Calculated properties

Q: What does HSE06 on r²SCAN geometries give for an O atom (bonded to 2 Ga and 1 Zn; 2.72 Å from the defect) at two interstitial H from a split H2 (charge 0; as one H on metal and a hydroxyl; the metals nearest to either H are Ga at 1.6 Å, Ga at 2.4 Å, Ga at 2.5 Å, Zn at 2.8 Å and Ga at 3.0 Å) in amorphous gallium zinc oxide with an atomic Ga:Zn ratio of 5:1 (remark: such values missed their lab check; a learned potential made the glass)?
A: The C_Q (e²qQ/h) of ¹⁷O is 5.84 MHz.

Task: estimate the r²SCAN result for an O atom (bonded to 2 In and 1 Ga at 1.85 to 2.09 Å) in amorphous indium gallium oxide with an atomic In:Ga ratio of 3:1 (defect-free, melt-quenched sample 7) (remark: such values missed their lab check; a learned potential made the glass).
Answer: C_Q (e²qQ/h) of ¹⁷O -3.77 MHz and electric-field-gradient (EFG) asymmetry η 0.84

Q: What does r²SCAN give for an O atom (bonded to 2 In and 2 Ga; to 1 In and 2 Ga without the defect; 3.30 Å from the defect) at an O vacancy (charge 0; the missing O was bonded to 1 In and 2 Ga; nearest metals Ga at 1.8 Å, In at 1.8 Å, Ga at 2.6 Å, Ga at 3.3 Å and Ga at 3.3 Å) in amorphous phase of In-Ga-Zn-O with 1:4:1 cation stoichiometry (remark: such values missed their lab check; a learned potential made the glass)?
A: The C_Q (e²qQ/h) of ¹⁷O is 2.95 MHz and the electric-field-gradient (EFG) asymmetry η is 0.39.

Task: estimate the HSE06 on r²SCAN geometries result for an O atom (bonded to 1 In and 2 Ga; 3.09 Å from the defect) at interstitial H (charge -1; as H on metal; nearest metals Ga at 1.5 Å, Ga at 2.8 Å, Ga at 3.0 Å, Ga at 3.3 Å and In at 3.4 Å) in amorphous indium gallium oxide with an atomic In:Ga ratio of 1:2 (remark: such values missed their lab check; a learned potential made the glass; usually not the lowest form at this charge).
Answer: C_Q (e²qQ/h) of ¹⁷O 4.96 MHz

Q: What does r²SCAN give for an O atom (bonded to 1 In and 3 Zn at 1.91 to 2.15 Å) in amorphous indium zinc oxide with an atomic In:Zn ratio of 1:2 (defect-free, melt-quenched sample 7) (remark: such values missed their lab check; a learned potential made the glass; the sign means little, as η is near 1)?
A: The C_Q (e²qQ/h) of ¹⁷O is 1.45 MHz and the electric-field-gradient (EFG) asymmetry η is 0.96.

Q: What does LAK on r²SCAN geometries give for an O atom (bonded to 2 In and 1 Ga; to 3 In and 1 Ga without the defect; 2.51 Å from the defect) at an O vacancy holding one H (charge -1; as H on metal; the missing O was bonded to 1 In, 1 Ga and 1 Zn; nearest metals In at 1.9 Å, Ga at 2.0 Å, Zn at 2.4 Å, In at 2.5 Å and Ga at 3.0 Å) in amorphous phase of In-Ga-Zn-O with 3:2:1 cation stoichiometry (remark: such values missed their lab check; a learned potential made the glass; it may ionize in a larger cell; metals trap two of the electrons, and in HSE06 such forms are almost never as stable as charge +1; includes a lasting rearrangement of the glass)?
A: The C_Q (e²qQ/h) of ¹⁷O is 2.51 MHz.

Task: estimate the HSE06 on r²SCAN geometries result for an O atom (bonded to 2 In, 1 Ga and 1 Zn at 1.83 to 2.42 Å) in amorphous phase of In-Ga-Zn-O with 2:1:3 cation stoichiometry (defect-free, melt-quenched sample 7) (remark: such values missed their lab check; a learned potential made the glass).
Answer: C_Q (e²qQ/h) of ¹⁷O -2.67 MHz

Q: What does HSE06 on r²SCAN geometries give for an O atom (bonded to 3 In at 2.05 to 2.20 Å) in amorphous indium zinc oxide with an atomic In:Zn ratio of 5:1 (defect-free, melt-quenched sample 5) (remark: such values missed their lab check; a learned potential made the glass)?
A: The C_Q (e²qQ/h) of ¹⁷O is 5.12 MHz.

Task: estimate the HSE06 on r²SCAN geometries result for an O atom (bonded to 2 In and 1 Ga; 2.85 Å from the defect) at an O vacancy (charge +2; the missing O was bonded to 2 In and 1 Ga; nearest metals Ga at 2.0 Å, In at 2.3 Å, In at 2.5 Å, Ga at 2.7 Å and In at 3.0 Å) in amorphous indium gallium oxide with an atomic In:Ga ratio of 2:1 (remark: such values missed their lab check; a learned potential made the glass).
Answer: C_Q (e²qQ/h) of ¹⁷O 5.29 MHz

Q: What does r²SCAN give for an O atom (bonded to 2 Ga and 1 Zn; 3.84 Å from the defect) at an O vacancy holding one H (charge -1; as H on metal; the missing O was bonded to 2 Ga and 1 Zn; nearest metals Ga at 1.2 Å, Ga at 1.7 Å, Zn at 2.7 Å, Ga at 3.5 Å and Zn at 3.6 Å) in amorphous gallium zinc oxide with an atomic Ga:Zn ratio of 1:1 (remark: such values missed their lab check; a learned potential made the glass; metals trap two of the electrons)?
A: The C_Q (e²qQ/h) of ¹⁷O is 5.39 MHz and the electric-field-gradient (EFG) asymmetry η is 0.10.

Task: estimate the LAK on r²SCAN geometries result for an O atom (bonded to 3 In; 3.25 Å from the defect) at interstitial H (charge -1; as a hydroxyl; nearest metals Zn at 2.5 Å, Zn at 2.6 Å, In at 2.7 Å, In at 2.8 Å and In at 2.9 Å) in amorphous indium zinc oxide with an atomic In:Zn ratio of 2:1 (remark: such values missed their lab check; a learned potential made the glass; metals trap two of the electrons, and in HSE06 such forms are almost never as stable as charge +1; includes a lasting rearrangement of the glass).
Answer: C_Q (e²qQ/h) of ¹⁷O 3.46 MHz

Task: estimate the r²SCAN result for an O atom (bonded to 3 In and 1 Zn at 2.00 to 2.23 Å) in amorphous phase of In-Ga-Zn-O with 5:1:3 cation stoichiometry (defect-free, melt-quenched sample 6) (remark: such values missed their lab check; a learned potential made the glass; the sign means little, as η is near 1).
Answer: C_Q (e²qQ/h) of ¹⁷O -1.44 MHz and electric-field-gradient (EFG) asymmetry η 0.96